First-principles data

Formula; Symmetry; Case; Functional; Remark; Result
a shorted capacitor of polar (Pca21) HfO2 (001) between Ti-ended TiN(111) electrodes; -; 8 cation planes thick, rock-salt TiN strained to fit the film, abrupt single-domain model, polarization counted from cubic fluorite, with 1 O added for each outermost cation at its top interface, polarized away from the top interface; spin-polarized r²SCAN+rVV10 on geometries relaxed without spin; "not checked against measurements; includes any change in the interface's reconstruction"; uncorrected oxygen incorporation energy at the stoichiometric interface with respect to O2 at 0 K -5.26 eV per O added
O vacancy near the amorphous Al2O3/β-Ga2O3(-201) interface; -; 0.7 Å deep in a-Al2O3, measured from interface 2; TASK; "one site in one model; a metastable level in HSE06; the same calculation in HSE06 missed its lab check"; (+1/0) CTL referenced to the VBM of β-Ga2O3 3.10 eV
GaN(0001) surface precovered with 3/4 ML NH2 and 1/4 ML NH3 atop Ga, with 1.9 HF per nm² then adsorbed; -; reaction HF(g) → HF(surface, split or whole), cell area 1.05 nm²; RPA@PBEsol//r²SCAN+rVV10; "not checked against measurements; the polar slab has an unscreened field"; mean energy of reaction for building up this coverage from zero -1.42 eV
elemental silicon (Si); -; Ga–Pt defect pair (Ga_Si–Pt_Si), lowest-energy configuration for each charge state; HSE06; -; "thermodynamic transition level ε(+1/0) relative to the valence band maximum at a hydrostatic volumetric strain of -1.5% 0.453 eV; thermodynamic transition level ε(+1/0) relative to the valence band maximum at a hydrostatic volumetric strain of +1.5% 0.449 eV; (+1/0) transition level above the valence band maximum under -2% biaxial (001) in-plane strain, for the lowest-energy orientation 0.265 eV; (+1/0) transition level above the valence band maximum under +2% biaxial (001) in-plane strain, for the lowest-energy orientation 0.209 eV; ε(+1/0) − E_VBM for the lowest-energy orientation under [110] uniaxial stress at -1% strain 0.351 eV; ε(+1/0) − E_VBM for the lowest-energy orientation under [110] uniaxial stress at +1% strain 0.349 eV"
magnesium aluminium oxide spinel; Fd-3m, cubic; P substitutional on Mg (P_Mg); G0W0 from r²SCAN + r²SCAN relaxation energies; "an unsure finite-size correction; the host's gap may be too narrow; not converged with the cell's size; not checked against measurements"; (+3/+1) CTL above the VBM 5.22 eV
amorphous SiO2 with 1.4 free OH per nm²; -; one impact of a neutral 25 eV H atom, incident along the normal, on a line that passes 0.34 Å from O 0.6 Å below the top and 1.46 Å from Si 1.2 Å below the top, slab at 0 K, depths below the host's highest atom, negative above it; r²SCAN molecular dynamics; "one trajectory, not a mean; a learned potential made the glass"; "kinetic energy carried by the projectile 5.2 fs into the trajectory 21.29 eV; kinetic energy carried by the projectile 6.2 fs into the trajectory 22.20 eV; kinetic energy carried by the projectile 15.8 fs into the trajectory 22.34 eV; kinetic energy carried by the projectile 26.4 fs into the trajectory 19.33 eV; kinetic energy carried by the projectile 37.8 fs into the trajectory 20.42 eV; kinetic energy carried by the projectile 48 fs into the trajectory 20.32 eV"
tantalum(IV) carbide (TaC); Fm-3m, cubic; Sn substitutional on C (Sn_C), chemical-potential range limited by precipitation of the pure elements or by vacancies forming spontaneously, without other compounds as competing phases; r2SCAN; not checked against measurements; "solution energy of Sn under Ta-rich conditions, relative to bulk Sn 8.17 eV; solution energy of Sn under C-rich conditions, relative to bulk Sn 8.80 eV"
pristine Co(0001); -; "Ge atom (in GeH3; bonded to 3 H, and to 3 Co of the surface) of the adsorbed product of the step GeH4 → GeH3* + H*, 1.19 nm⁻² coverage"; r²SCAN+rVV10; the product may have lower forms; "smallest bond length d(Ge–H) 1.53 angstrom; longest Ge–H bond length 1.78 angstrom; shortest Ge(adsorbate)–Co(surface) bond length 2.36 angstrom; maximum Ge–Co bond distance to the substrate 2.61 angstrom; z − z(top heavy atom of the adsorbate-free surface) 2.1 angstrom"
amorphous InGaZnO4; -; one Ar atom; r²SCAN+rVV10; "not checked against measurements; a learned potential made the glass"; "E(host + gas) − E(host) − E(free gas) at the most stable site (median of 5 cells) 1.28 eV; median solution energy over 5 cells with zero-point correction (most favourable site in each, relative to the free gas, negative if bound) 1.32 eV"
S in place of one Si atom 1.9 Å below the Co/Si-terminated CoSi2(110) surface; -; -; BEEF-vdW on rescaled rev-vdW-DF2 geometries; the same calculation in rev-vdW-DF2 missed its lab check on pure metals; "substitution energy of S for Si (S referenced to gas-phase H2S minus H2, Si to solid Si) 1.14 eV; segregation energy E_seg with respect to the same type of site at a depth of 3.8 Å (negative if this site is favoured) 0.13 eV"
CuAu-I ordered InGaAs2; -; Sb substitutional on Ga (Sb_Ga), ordered phase of the alloy, minimum-energy defect configuration at each q; HSE06; "a charge isn't stable at this strain; not checked against measurements"; change in defect formation energy at +2% biaxial strain in the (001) plane for charge state +1, with the Fermi level at the VBM -216 meV
amorphous 2:3:1 indium-gallium-zinc oxide; -; O atom (bonded to 2 In and 1 Ga at 1.81 to 2.18 Å), defect-free, melt-quenched sample 4; r2SCAN; "such values missed their lab check; a learned potential made the glass"; "C_Q(¹⁷O) 5.20 MHz; electric field gradient asymmetry parameter 0.70"
amorphous 5:1:6 indium-gallium-zinc oxide; -; "O atom (bonded to 2 In and 1 Zn; to 3 In and 1 Zn without the defect; 2.84 Å from the defect) at an O vacancy (charge +2; the missing O was bonded to 1 In and 2 Zn; nearest metals In at 2.2 Å, Zn at 2.7 Å, Zn at 2.8 Å, Zn at 2.8 Å and Zn at 3.0 Å)"; LAK on r²SCAN geometries; "such values missed their lab check; a learned potential made the glass; includes a lasting rearrangement of the glass"; C_Q(¹⁷O) 2.56 MHz
4H-SiC; P63mc; Ca on Si's site, 4H polytype, charge 0, spin 1, on the quasi-cubic site of Si, about Cs symmetry, nucleus: Ca with 5 C at 2.23 to 2.89 Å, part of the defect, 2.24 Å from the atom with the most spin; HSE06; "rough, as it's sensitive to the k-mesh; the isotropic part lacks core polarization"; "⁴³Ca Fermi contact coupling -8.91 MHz; anisotropic ⁴³Ca hyperfine constant b (A∥ = a + 2b) 4.22 MHz"
gaseous S(NHMe)(NEtMe); -; name: (ethylmethylamido)(methylamido)sulfur; ωB97M-V//ωB97X-D3(BJ); not checked against measurements; "vertical ionization potential 8.37 eV; adiabatic IP 7.23 eV"
germanium (Ge); Fd-3m, cubic; ordered B-for-Ge substitution (1 per 16 Ge sites), charge-neutral Ge15B cell with F-43m symmetry, sheared on the (111) plane in the [11-2] direction, remaining stresses relaxed to zero; RPBE; "not checked against measurements; earlier instabilities weren't tested"; "ideal shear strength (ISS) taken as the first peak in true stress 5.42 GPa; engineering shear strain γ at the ideal shear strength 24.5 %; Δτ_ideal/τ_ideal(pure host) 9.7 %"
P_W substitutional defect at the coincidence-site interface of tetragonal-phase WSi2(110) and Ta-terminated WC-structured TaN(0001); -; most stable site, solute coverage 1 atom per 0.71 nm², 4:9 coincidence cell, 0.2° rotation, TaN strained 3.1% and 2.3%; r2SCAN; an idealized interface, with no sites tried inside the TaN; "r_min(P–Si) measured from the solute 2.32 angstrom; r_min(P–W) measured from the solute 2.60 angstrom; r_min(P–Ta) measured from the solute 2.69 angstrom; Bader charge of the P solute -1.44 e; Voronoi volume of the P solute 14.6 Å³"
O-vacancy defect close to the Al2O3-on-InP(001) interface (InP termination: In); -; 0.1 Å into the amorphous Al2O3 from interface 1, the upper cation-terminated (001) face of InP against Al2O3, total charge +2, reaction: H in the O vacancy + H on a nearby anion → the vacancy + H2; HSE06; "one path at one site in one model; not checked against measurements"; reverse energy barrier 0.82 eV
single Zn atom adsorbed on monolayer WSe2; -; -; HSE06//r²SCAN+rVV10; the same calculation in r2SCAN+rVV10 missed its lab check on barriers; hopping diffusion barrier E_hop along the lowest-barrier direction 0.013 eV
the reaction CH3CHNCH3* → CH3CNCH3* + H* on Ni/Si-terminated NiSi(010) (axes b < a < c); -; -; harmonic transition-state theory on r²SCAN+rVV10//rev-vdW-DF2; the same calculation in rev-vdW-DF2 missed its lab check on barriers; "base-10 logarithm of the forward reaction rate constant in s⁻¹ at 200 °C 6.6; base-10 logarithm of the forward reaction rate constant in s⁻¹ at 300 °C 7.9; base-10 logarithm of the forward reaction rate constant in s⁻¹ at 400 °C 8.8; 300 °C reverse rate constant per site at unit coverages, log10(k/s⁻¹) 5.9; log10 γ at 300 °C, γ = reaction probability per gas-surface collision 0.0"
Ga in place of one Si atom in the top plane of the Si/Ti-terminated TiSi(210) surface; -; axes b < c < a; r²SCAN+rVV10 on rescaled rev-vdW-DF2 geometries; the same calculation in rev-vdW-DF2 missed its lab check on pure metals; "substitutional impurity formation energy (μ_Ga set by gaseous GaH3 minus 3/2 H2, μ_Si by bulk solid Si) -0.96 eV; segregation energy E_seg with respect to the same type of site at a depth of 5.0 Å (negative if this site is favoured) 0.03 eV"
zinc monoxide (ZnO); -; Os substitutional on Zn (Os_Zn), charge +3, spin 1/2, about Cs symmetry, nucleus: O with 3 Zn at 1.97 to 2.00 Å and 1 Os at 2.07 Å, 2.07 Å from the atom with the most spin; DD-PBE0 on HSE06 geometries; -; "¹⁷O Fermi contact term 2.40 MHz; anisotropic part b of the ¹⁷O hyperfine interaction (A∥ = a_iso + 2b) -2.59 MHz; ¹⁷O quadrupole coupling constant -2.35 MHz; local spin population from Voronoi analysis 0.015 electrons"
wurtzite ZnO with Zr on 4.17% of the cation sites and compensating vacancies on 4.17% of the cation sites; -; stress-free, one quasi-random Zn44Zr2O48 cell, single domain; HSE06; not checked against measurements; "elastic modulus C11 187 GPa; elastic modulus C12 105 GPa; elastic modulus C13 90 GPa; elastic modulus C33 153 GPa; elastic modulus C44 39 GPa"
gaseous iPrOH; -; name: isopropanol; binary-encounter-Bethe (BEB) theory on G0W0 levels//ωB97X-D3(BJ); this method missed its lab check; σ_max (total electron-impact ionization) 10.6 Å²
aluminium nitride (AlN); -; Sc–vacancy defect pair (Sc_Al–V_N), charge -1, spin 1, about Cs symmetry, nucleus: Al with 4 N at 1.86 to 1.93 Å, 3.05 Å from the atom with the most spin; PBEsol on HSE06 geometries; -; "quadrupole coupling constant C_Q(²⁷Al) 3.36 MHz; local spin population from Voronoi analysis 0.047 electrons"
YAG (yttrium aluminium garnet); -; vanadium substitutional on Y, chemical potentials referenced to the elemental phases; rev-vdW-DF2 with HSE06 band edges; not checked against measurements; "energy of defect formation with the Fermi level at the gap centre 4.97 eV; preferred defect charge q with the electron chemical potential at mid-gap 0.00 e"
aqueous reaction B(NH2)2(NHB(NH2)2) + H3PO4 → B(NH2)3 + P(O)(OH)2(OB(NH2)2); -; undissociated species, c = 1 mol/L, pure H2O as implicit solvent only; ωB97M-V/SMD//B3LYP-D4; checked against only a few measurements; "G(products) − G(reactants) at 25 °C -47.7 kJ/mol; electronic energy of reaction -48.8 kJ/mol"
reaction TiCpCl3* → TiCl3* + (Cp)* on Si/Ti-terminated Ti5Si3(0001); -; -; RPBE//rev-vdW-DF2; "the program warned about an electronic state; it probably has a faster way to split; the saddle is mainly another motion than the bond's breaking"; "E_a from the adsorbed reactant 1.49 eV; saddle-point energy with respect to the gaseous reactant 0.45 eV"
Mo_Al at the Σ5 (210)[001] STGB of CsCl-type RuAl; -; one solute per 1.19 nm² of boundary area; r2SCAN; "not checked against measurements; the host has moments that may be an artifact"; "Rice-Wang ΔW_sep per solute, most favorable free-surface site on either side of the fracture (< 0 embrittling) 0.19 eV; solute-induced change in work of separation, with the solute at its most stable site on either fracture surface 0.03 J/m²; ΔE_seg,surf vs substitutional site in bulk RuAl, most stable site on either fracture surface, negative if bound 0.18 eV"
elementary step SiH2OC(CH3)(CHC(CH3)(O))(ads) → acac(ads) + SiH2(ads) on the Ir(100) surface; -; acac: acetylacetonate; optB88-vdW//rev-vdW-DF2; "the same calculation in rev-vdW-DF2 missed its lab check; the saddle is mainly another motion than the bond's breaking; further bonds break past the saddle"; E_a from the adsorbed reactant 0.28 eV
bare anatase TiO2(101); -; "N atom (bonded to H, N and C; donating an H bond to O) of intact adsorbed benzotriazole, coverage 0.86 per nm²"; r²SCAN ΔSCF on r²SCAN+rVV10 geometries; not checked against measurements; "core-level N 1s binding-energy shift (relative to N bonded to H, C and N in gaseous benzotriazole) -0.67 eV; initial-state part of the N 1s shift (relative to N bonded to H, C and N in gaseous benzotriazole) 0.69 eV; final-state (screening) part of the N 1s shift (relative to N bonded to H, C and N in gaseous benzotriazole) -1.36 eV"
non-crystalline Ga-Zn oxide of metal composition Ga:Zn = 5:1; -; "O atom (bonded to 3 Ga; 3.25 Å from the defect) at an O vacancy (charge 0; the missing O was bonded to 3 Ga; nearest metals Ga at 1.5 Å, Ga at 1.6 Å, Ga at 2.3 Å, Ga at 3.4 Å and Ga at 3.4 Å)"; r2SCAN; "such values missed their lab check; a learned potential made the glass"; "C_Q(¹⁷O) 5.10 MHz; electric field gradient asymmetry parameter 0.30"